Simulation summary

With transition-state theory on HSE06-D3(BJ)//r²SCAN+rVV10, we obtain for RuO4 adsorbed on Si(100)-(2×1), with one NH2 and one H on each dimer, and every NH2 on the same side of the row (1.18 nm² cell, gas at 10 Pa) (remark: not checked against measurements; a lower, reacted state exists; an electron probably moves on adsorption; its electronic state is in doubt) a log10 θ_eq of the intact molecule at 250 °C, neglecting reactions of -5.3.
Calculations on bis(acetylacetonato)dioxomolybdenum adsorbed on clean Cu(111) (in-plane cell area 1.48 nm²) with r²SCAN+rVV10 yield a nearest-neighbour distance from the molecule's O to surface Cu of 1.98 angstrom, a maximum relative elongation of the molecule's Mo–O bonds on adsorption of 14 % and a net Bader charge on the adsorbed molecule of -0.75 e.
With transition-state theory on optB88-vdW//r²SCAN+rVV10, we obtain for the reaction O-H* + HfCl4 → O-HfCl3* + HCl at a full inhibitor layer of 1,3-dimethylimidazol-2-ylidene (bound by IMe + H* → C5H9N2*; 0.8 per nm²) on amorphous HfO2 with 6.7 OH/nm² (surface cell area 1.19 nm², p = 10 Pa) (remark: not checked against measurements; from a constrained structure, not a true saddle; one patch of a glass that a learned potential made; the products lie above the transition state; with estimated vibrations) an Arrhenius activation energy for reaction from the adsorbed state (250 °C) of 1.38 eV, a log10(k/s⁻¹) from the adsorbed state at 250 °C of -0.2 and a decadic logarithm of the reaction probability per incident molecule at 250 °C of 0.0.
With r²SCAN+rVV10, we obtain for bis(ethylcyclopentadienyl)ruthenium adsorbed on a full inhibitor layer of ethanethiol (bound by EtSH → C2H5S* + ½ H2; 5.0 per nm²) on clean (100) surface of TiN (in-plane cell area 1.78 nm²) (remark: not checked against measurements) a ΔE_ads for the molecularly adsorbed state (negative = stable) of -0.65 eV.
Calculations on the reaction O-[C10H23Si]* + HfCp(NMe2)3 → O-Hf(C5H5)(NMe2)2* + [C10H23Si]NMe2 (HfCp(NMe2)3 = (cyclopentadienyl)tris(dimethylamido)hafnium) at a full inhibitor layer of (dimethylamino)dimethyl(octyl)silane (bound by SiMe2(nOct)(NMe2) + H* → SiC10H23* + C2H7N; 2.8 per nm²), less one molecule per cell, on amorphous SiO2 with 4.1 OH/nm² (in-plane cell area 1.45 nm²) with rev-vdW-DF2//r²SCAN+rVV10 (remark: not checked against measurements; one patch of a glass that a learned potential made; the reference layer relaxed to a lower form; the slab has a lower form) yield a transition-state energy relative to the separated reactants of 2.24 eV, a transition-state energy relative to the adsorbed state of 3.02 eV, a ΔE_r for forming the adsorbed products from the non-interacting reactants of 1.05 eV and a reaction energy including product desorption, relative to the separated reactants of 0.10 eV.
Calculations on the reaction CH3S* → CH3* + S* at a full inhibitor layer of methanethiol (bound by MeSH → CH3S* + ½ H2; 7.8 per nm²) on clean Mo(110) (in-plane cell area 1.54 nm²) with transition-state theory on r²SCAN+rVV10 (remark: this method missed its lab check on layers' densities and losses; the product can fall back, so it assumes a further step that takes 1 s; the products may lie far above their lowest places; with estimated vibrations) yield a log10(net TOF / s⁻¹) at 150 °C, without competing reactions of 2.4, a log10(net TOF / s⁻¹) at 250 °C, without competing reactions of 1.9 and a log10(net TOF / s⁻¹) at 350 °C, without competing reactions of 1.5.
With optB88-vdW//r²SCAN+rVV10, we obtain for HfCl4 adsorbed on a full inhibitor layer of butyltrihydroxysilane (bound by Si(nBu)(OH)3 → SiC4H11O3* + ½ H2; 5.1 per nm²) on clean Ru(0001) (in-plane cell area 1.57 nm²) (remark: not checked against measurements) a ΔE_ads for the molecularly adsorbed state (negative = stable) of -0.49 eV.
Calculations on the reaction [C6H5S]* + HfCl4 → Cl* + [C6H5S]HfCl3* at a full inhibitor layer of benzenethiol (bound by PhSH → C6H5S* + ½ H2; 2.0 per nm²), less one molecule per cell, on clean W(110) (in-plane cell area 1.48 nm²) with r²SCAN+rVV10 yield a transition-state Hf–S distance (reacting atoms) of 2.65 angstrom, a transition-state Hf–Cl distance (reacting atoms) of 3.16 angstrom and a transition-state Cl–W distance (reacting atoms) of 2.51 angstrom.